Simulation summary

| compound | case | functional | remark | result |
|---|---|---|---|---|
| W (110), bare | reaction SiH(NMe2)3 → SiH(NMe2)2* + NMe2* (SiH(NMe2)3 = tris(dimethylamino)silane) at a full inhibitor layer of butanethiol (bound by BuSH → C4H9S* + ½ H2; 6.1 per nm²), less one molecule per cell,, surface cell area 1.48 nm², p = 10 Pa | transition-state theory on optB88-vdW//r2SCAN+rVV10 | not checked against measurements; from a constrained structure, not a true saddle; the inhibitors move aside, over an unknown barrier; the reference layer relaxed to a lower form; with estimated vibrations | log10(k/s⁻¹) from the adsorbed state at 250 °C -38.0 |
| hydroxylated monoclinic HfO2(-111), with 2.3 terminal OH and 2.3 bridging OH per nm² | reaction O-H* + Hf(NMe2)4 → O-Hf(NMe2)3* + HNMe2 (Hf(NMe2)4 = tetrakis(dimethylamido)hafnium) at a full inhibitor layer of aniline (bound by aniline + OH* → C6H6N* + H2O; 4.6 per nm²), less one molecule per cell,, 1.31 nm² cell, gas at 10 Pa | transition-state theory on optB88-vdW//r2SCAN+rVV10 | not checked against measurements; a higher saddle may lie on the way; from a constrained structure, not a true saddle; with estimated vibrations | Arrhenius activation energy referenced to the adsorbed state at 250 °C 3.58 eV; log10(k/s⁻¹) from the adsorbed state at 250 °C -27.9; log10 of the reactive sticking probability at 250 °C -39.0 |